Crystal & Space group & Theory & Heat of formation [eV atom⁻¹] & measured \\
\hline
ScZrPt$_{2}$ & P$\bar{3}$m1, no. 164 & GGA-PBEsol & -1.07 & - \\
SrCu$_{2}$Si$_{2}$P$_{2}$ & Immm, no. 71 & r²SCAN & -0.38 & - \\
Mg$_{2}$Pd$_{2}$Sn & R$\bar{3}$m, no. 166 & r²SCAN & -0.56 & - \\
KSbS$_{2}$ & C2/c, no. 15 & r²SCAN & -0.87 & - \\
Be$_{4}$B & P4/nmm, no. 129 & r²SCAN & -0.02 & formation enthalpy -18.8 kcal/mol (298 K) \\
Ge$_{2}$Sb$_{2}$Se$_{5}$ & P$\bar{3}$m1, no. 164 & optB86b-vdW & -0.24 & - \\
K$_{3}$BaSbTe & Pmmn, no. 59 & r2SCAN+rVV10 & -1.10 & - \\
Sr$_{3}$CaTl$_{12}$ & Im$\bar{3}$m, no. 229 & r²SCAN & -0.30 & - \\